Computed values

Within HSE06, zirconium-site lead (Pb_Zr) in m-zirconium oxide (charge -1, spin 1/2, about C1 symmetry, nucleus: O with 2 Zr at 2.00 to 2.10 Å and 1 Pb at 2.19 Å, 2.19 Å from the atom with the most spin) (remark: this charge is never the stable one) is found to have a ¹⁷O principal hyperfine coupling constant (smallest in magnitude) of -47.7 MHz, a ¹⁷O principal hyperfine coupling constant (middle by magnitude) of -48.0 MHz, a ¹⁷O HFC principal value Aii (greatest in magnitude) of -92.9 MHz and a core-polarization contribution to the ¹⁷O isotropic hyperfine coupling constant of 12.0 MHz.
the dissociation of adsorbed Si2H6 into adsorbed SiH3SiH2 and adsorbed H on the Si-terminated (011) surface of IrSi (b < a < c setting) precovered with 8.9 Cl per nm² (simulation cell of 1.57 nm² in the surface plane) was studied in rev-vdW-DF2 (remark: not checked against measurements), where its reaction energy with each species adsorbed separately equals -1.59 eV.
the reaction RuO(cymene)* → Ru(cymene)* + O* on Ru(10-11) (cymene: p-cymene) was studied in RPBE//rev-vdW-DF2 (remark: an adsorbate's ring lies on the surface, and has nearly left its metal), where its activation energy from the adsorbed reactant equals 0.35 eV.
Within r²SCAN on r²SCAN+rVV10 geometries, a C atom (bonded to 3 C and Hf; one of 2 alike) of intact adsorbed Hf(MeCp)2Me(OMe) on a-Al2O3 (7.2 OH/nm²) (at a coverage of 0.45/nm²) (remark: one small patch, and a learned potential made the glass; the surface is metastable, as it has a lower form; a bond of the surface opens) is found to have an initial-state Bader charge of C (no core hole) of -0.04 e, a final-state partial charge on C from Bader analysis, including the charge of the core hole of -1.24 e and an increase in the adsorbate's Bader electron population with the core hole (an overestimate of the charge transfer) of 0.07.
Na on Ca's site next to interstitial H in CaF2 in Fm-3m (charge 0, C2v symmetry) was studied in PBEsol at r²SCAN's lattice, where its average H–F bond length over 2 bonds to the defect H equals 1.139 angstrom, its H···A distance (A = nearest acceptor faced by the defect H, here F) equals 1.138 angstrom and its Na–H bond length at the defect equals 2.187 angstrom.
CH3OH on aluminum-terminated D0₂₃-structured ZrAl3(110) was studied in r²SCAN+rVV10//rev-vdW-DF2 (remark: the same calculation in rev-vdW-DF2 missed its lab check), where its energy of adsorption (negative = exothermic) equals -0.87 eV and its formation energy taking CH4(g), H2O(g) and H2(g) as reference states equals 0.41 eV.
A Ga atom (with a share of the trapped electrons; neighbours O at 1.90, 1.92 and 1.98 Å; nearest metal Ga at 2.54 Å; 2.54 Å from the defect) at interstitial H (charge -1; as a hydroxyl; nearest metals Ga at 2.4 Å, Ga at 2.5 Å, Ga at 2.5 Å, Ga at 2.7 Å and Ga at 2.8 Å) in amorphous indium gallium oxide with an atomic In:Ga ratio of 1:5 was studied in LAK ΔSCF on r²SCAN geometries (remark: not checked against measurements; a learned potential made the glass; metals trap two of the electrons, and in HSE06 such forms are almost never as stable as charge +1; without the cell's charged background, about 0.2 eV higher per unit of positive charge), where its Ga 2p binding energy relative to the average for gallium in the defect-free film equals -0.36 eV.
The reaction O-H* + Sn(OMe)4 → O-Sn(OMe)3* + MeOH (first ligand exchange) on hydroxylated rutile SnO2(110) with 4.7 terminal OH and 4.7 μ-OH per nm² (1.29 nm² slab cell) was studied in ωB97M-V//r²SCAN+rVV10 (remark: not checked against measurements; other bonds change too; sensitive to the slab's thickness), where its adsorption energy of the reactant before it reacts (negative values mean binding) equals -1.93 eV, its reaction energy from separated reactants to separated products equals -0.88 eV, its energy change from separated reactants to products still adsorbed on the surface equals -1.50 eV and its E_des (product) equals 0.62 eV.
Within r2SCAN, the 14 O atoms (those within 4 Å of the defect) at an O vacancy holding one H (charge +1; as H on metal; the missing O was bonded to 1 Ga and 2 Zn; nearest metals Zn at 1.8 Å, Ga at 1.8 Å, Ga at 2.8 Å, Zn at 2.9 Å and Zn at 3.4 Å) in amorphous In-Ga-Zn oxide (In:Ga:Zn = 1:3:6) (remark: not checked against measurements; a learned potential made the glass; without the cell's charged background, about 0.2 eV higher per unit of positive charge) is found to have an initial-state contribution to the mean oxygen 1s binding-energy shift from the same atoms in the absence of the defect of 0.08 eV.
the surface reaction SiBrN(CH3)2* → N(CH3)2* + SiBr* on tetragonal MoSi2(110) (Mo/Si termination) was studied in optB88-vdW//rev-vdW-DF2 (remark: the same calculation in rev-vdW-DF2 missed its lab check), where its activation energy from the adsorbed reactant equals 0.89 eV.
Within ωB97X-D3(BJ), the pre-reaction complex of the gas-phase protolysis BBr3 + H2O2 → BBr2OOH + HBr (S = 0) is found to have a ΔS(298 K, 1 bar) relative to separated reactants of -159.4 J/(mol K) and a Hirshfeld charge of the first reactant fragment of -0.28 e.
F on N's site with added H near the interface of Al2O3 on GaN(0001) (0.4 Å from the Al2O3/Ga-face GaN(0001) interface (interface 1), on the GaN side) was studied in HISS (remark: one site in one model; shallow levels aren't counted; includes a wider rearrangement of the stack), where its stable defect charge at EF − EV = 0, with EV that of GaN equals 3 e and its stable defect charge state at EF = EC of GaN equals -1 e.